According to hybrid DFT (HSE06), Mn2S4V (space group C2/m, #12) has a calculated VBM–CBM gap of 0.0 eV.
According to HISS, AuNi3SbSn2 (space group P1, #1) has a calculated VBM–CBM gap of 0.0 eV.
According to HSE12, the (100) surface of BaCo2B2 (space group I4/mmm) (12.6 Å film) has a calculated VBM–CBM gap of 0.0 eV.
At the DFT (r2SCAN) level, the (100) surface of K2HgGeSe4 (space group I-42m) (7.9 Å film) shows a calculated VBM–CBM gap of 2.4 eV.